Simulation summary

1. Mn2CuGa(100) surface (P4/mmm, #123): DFT (r2SCAN) surface energy σ 1.47 J/m²